First-principles data

- (Na, B)-codoped ZnO in the rocksalt structure (4.17% and 4.17% of cation sites, respectively), σ = 0, single SQS configuration, Zn₄₄Na₂B₂O₄₈: r2SCAN+rVV10 effective coordination number (ECN) of O 5.1, average bond length of O 2.023 Å